DFT results

Within r2SCAN meta-GGA, a stack of monoclinic HfO2(010) between W(110) electrodes with 5.6 more O per nm² (interface #1) (remark: one small model of the interface; the same calculation in HSE06 failed its lab check) is found to have an electron barrier from the Fermi level to the oxide's CBM of 1.08 eV.
Within HSE06 hybrid DFT, an amorphous HfO$_{2}$ layer between TiN(001) electrodes (interface #1) (remark: one small model of the interface; this method failed its lab check) is found to have an electron barrier from the Fermi level to the oxide's CBM of 1.32 eV.